{"compound": "H-transfer step from adsorbed SiHCl to the Mo(110) surface, SiHCl* → SiCl* + H*", "method": "rev-vdW-DF2", "remark": "not checked against measurements", "reaction energy (each species adsorbed separately) [eV]": -0.47}
{"compound": "the reaction Mo(NH)(PF3)* → MoN(PF3)* + H* on Mo/N-terminated β-Mo2N(001)", "method": "optB88-vdW//rev-vdW-DF2", "remark": "this method puts whole depositions too far uphill", "reaction energy (each species adsorbed separately) [eV]": 0.30}
{"compound": "amorphous MoO3 with 4.1 OH/nm² (model of the native oxide on Mo)", "system": "reaction O-H* + Ru(EtCp)2 → O-Ru(EtCp)* + EtCpH (Ru(EtCp)2 = bis(ethylcyclopentadienyl)ruthenium), 1.46 nm² cell", "method": "HSE06-D3(BJ)//r²SCAN+rVV10", "remark": "not checked against measurements; one patch of a glass that a learned potential made", "reaction energy (from the separated reactants to the adsorbed products) [eV]": -0.57, "reaction energy (from the separated reactants to the separated products) [eV]": 0.58, "reaction energy (from the separated reactants to the separated products, with the surface annealed) [eV]": 0.44, "desorption energy of the gaseous product [eV]": 1.16}
{"compound": "β-Si3N4(0001) slab capped with 6.0 OH/nm² and 6.0 NH/nm²", "system": "etch step (*N)2SiF2 + HF(g) + NH3(g) → (*N)SiF3 + *NH + NH3(g) (HF breaking the Si-N back bond, with NH3 as the proton's relay; once the site has reacted with 1 HF; the site also has a dative bond to *NH2), 1.50 nm² cell", "method": "rev-vdW-DF2//r²SCAN+rVV10", "remark": "not checked against measurements; other bonds change too; the surface is metastable, as it has a lower form", "reaction energy (from the separated reactants to the separated products, at the best site found) [eV]": -1.61}
{"compound": "fragmentation of adsorbed CH3NH2 into CH3 and NH2 adspecies on Al-terminated Al3Ta(110)", "method": "r²SCAN+rVV10//rev-vdW-DF2", "remark": "not checked against measurements", "reaction energy (each species adsorbed separately) [eV]": -0.81}
{"compound": "hydrogen loss from EtCp on Ru(10-11) (EtCp_ad → cyclo[C(CH2CH2)CHCHCHCH]_ad + H_ad)", "method": "optB88-vdW//rev-vdW-DF2", "remark": "not checked against measurements", "reaction energy (each species adsorbed separately) [eV]": -0.23}
{"compound": "H atom transfer from adsorbed CH3NH to the Si-terminated C54-TiSi2(111) surface, leaving CH2NH*", "method": "r²SCAN+rVV10//rev-vdW-DF2", "remark": "not checked against measurements", "reaction energy (each species adsorbed separately) [eV]": 0.29}
{"compound": "CH3CHC(O)CHCHCHCH* + O* → CH2CHC(O)CHCHCHCH* + OH* step on the (111) surface of Ni", "method": "optB88-vdW//rev-vdW-DF2", "remark": "not checked against measurements; close to its periodic image, so may depend on the cell's size", "reaction energy (each species adsorbed separately) [eV]": 0.01}
{"compound": "*SiHF3 → *SiHF2 + *F on NbSi2(10-12) (Si-terminated)", "method": "r²SCAN+rVV10//rev-vdW-DF2", "remark": "not checked against measurements", "reaction energy (each species adsorbed separately) [eV]": -0.32}
{"compound": "clean Ge(001)-(2×1) surface", "system": "reaction B (second layer) + Ge (top layer) → B (top layer) + Ge (second layer) (direct exchange between the top two layers; the two bonded atoms swap places directly, with no adatom or vacancy to help), 2.56 nm² cell", "method": "RPBE//r²SCAN+rVV10", "remark": "not checked against measurements; a bare dimer is flat rather than buckled in some state", "reaction energy [eV]": 0.33, "reaction energy (to the product, at the best site found) [eV]": 0.18}
{"compound": "amorphous HfO2 with 6.7 OH per nm²", "system": "reaction Si(nBu)(OH)3 → Si(nBu)(OH)2* + OH* (Si(nBu)(OH)3 = butyltrihydroxysilane), 1.19 nm² cell", "method": "ωB97M-V//r²SCAN+rVV10", "remark": "not checked against measurements; one patch of a glass that a learned potential made; other bonds change too", "reaction energy (from the separated reactants to the adsorbed products) [eV]": -1.21}
{"compound": "dried non-crystalline SiO2 featuring exposed, strained Si sites and free OH groups at an areal density of 1.4 nm⁻²", "system": "reaction RuO4 → RuO3* + O* (opening one of the surface's Si-O bonds), 1.45 nm² cell", "method": "r²SCAN+rVV10", "remark": "not checked against measurements; one patch of a glass that a learned potential made; the slab has a lower form", "reaction energy (from the separated reactants to the adsorbed products, with the surface annealed) [eV]": -0.79}
{"compound": "*CO2 → *CO + *O on Mo5Si3(110) (Si-terminated)", "method": "RPBE//rev-vdW-DF2", "remark": "not checked against measurements", "reaction energy (each species adsorbed separately) [eV]": -1.48}
{"compound": "CH2OH* dissociation into CH2* and OH* on the Al-terminated θ-CuAl2(001) surface", "method": "RPBE//rev-vdW-DF2", "remark": "not checked against measurements", "reaction energy (each species adsorbed separately) [eV]": -1.91}
{"compound": "reaction CH3NCH2(a) → CH3NCH(a) + H(a) on RhSi(011) in the MnP structure with Si termination (axes b < a < c)", "method": "rev-vdW-DF2", "remark": "not checked against measurements", "reaction energy (each species adsorbed separately) [eV]": -0.04}
{"compound": "Ni(CO)(a) → Ni(a) + CO(a) on the NiSi2(111) surface terminated by Si", "method": "rev-vdW-DF2", "remark": "this method puts whole depositions too far uphill", "reaction energy (each species adsorbed separately) [eV]": 1.27}
{"compound": "the reaction Al(CH3)ClF* → Al(CH3)F* + Cl* on Al-terminated γ-TiAl(110)", "method": "rev-vdW-DF2", "remark": "this method puts whole depositions too far uphill", "reaction energy (each species adsorbed separately) [eV]": 0.22}
{"compound": "H-transfer step from adsorbed SiH(CH3)3 to the Ir(111) surface, SiH(CH3)3* → Si(CH3)3* + H*", "method": "r²SCAN+rVV10//rev-vdW-DF2", "remark": "not checked against measurements", "reaction energy (each species adsorbed separately) [eV]": -1.70}
{"compound": "the reaction RuF2* → RuF* + F* on Al-terminated RuAl(100)", "method": "optB88-vdW//rev-vdW-DF2", "remark": "this method puts whole depositions too far uphill", "reaction energy (each species adsorbed separately) [eV]": -0.40}
{"compound": "elementary step WO(OH)Cl2(ads) + H(ads) → WOCl2(ads) + H2O(ads) on tetragonal WSi2(112) with Si termination", "method": "rev-vdW-DF2", "remark": "this method puts whole depositions too far uphill; the surface itself rearranges", "reaction energy (each species adsorbed separately) [eV]": 0.90}
{"compound": "CHNH2* → NH2* + CH* on hex. MoSi2(10-11) (Si-term.)", "method": "rev-vdW-DF2", "remark": "not checked against measurements", "reaction energy (each species adsorbed separately) [eV]": -1.11}
{"compound": "reaction AlH2(Me-amd)* → AlH(Me-amd)* + H* on Al/Co-terminated CoAl(110)", "system": "Me-amd: N,N'-dimethylacetamidinate", "method": "optB88-vdW//rev-vdW-DF2", "remark": "this method puts whole depositions too far uphill", "reaction energy (each species adsorbed separately) [eV]": -0.09}
{"compound": "CoCl2* + H* → CoCl* + HCl* step on the (0001) surface of Co", "method": "r²SCAN+rVV10//rev-vdW-DF2", "remark": "this method puts whole depositions too far uphill", "reaction energy (each species adsorbed separately) [eV]": 1.92}
{"compound": "amorphous Al2O3 with 7.2 OH per nm²", "system": "reaction O-H* + Mo(NtBu)2(NMe2)2 → O-Mo(NtBu)2(NMe2)* + HNMe2 (Mo(NtBu)2(NMe2)2 = bis(tert-butylimido)bis(dimethylamido)molybdenum) at a full inhibitor layer of bis(dimethylamino)dimethylsilane (bound by SiMe2(NMe2)2 + H* → SiC4H12N* + C2H7N; 1.8 per nm²), 1.11 nm² cell", "method": "optB88-vdW//r²SCAN+rVV10", "remark": "not checked against measurements; one patch of a glass that a learned potential made; the separated products may be too high; the slab has a lower form", "reaction energy (from the separated reactants to the separated products) [eV]": 0.05}